Computed values

r2SCAN+rVV10 gives a slab model of the orthorhombic Pca21 ZrO2 (100) surface (free-standing, 6 cation layers) (polar axis c, 1×2 cell, bare, doped with 1 Si for Zr per 51 Å² cell, dopants in the second cation layer) (remark: not checked against measurements; includes the doped film's leaving its phase) a solution energy with α-cristobalite consumed and monoclinic ZrO2 released of 0.095 eV per Si and a change in vacuum-level offset upon doping (face nearer the dopants minus far face) of -0.06 eV.

r2SCAN+rVV10 predicts that a free-standing (-111) film of 6 cation layers cut from monoclinic (P21/c) HfO2 (bare, doped with 1 Si for Hf per 44 Å² cell, dopants in the second cation layer) (remark: not checked against measurements) has a solution energy with α-cristobalite consumed and monoclinic HfO2 released of 2.039 eV per Si and a change in vacuum-level offset upon doping (face nearer the dopants minus far face) of -0.10 eV.

one-shot HSE06 on r2SCAN+rVV10 orbitals and geometries predicts that a free-standing Hf0.5Zr0.5O2 slab (parent phase: monoclinic P21/c, orientation: (-111), cation layers: 6) (Hf and Zr in alternate planes, bare, doped with 1 Si for Hf per 44 Å² cell, dopants in the second cation layer) (remark: not checked against measurements) has a solution energy with α-cristobalite consumed and monoclinic HfO2 released of 2.225 eV per Si.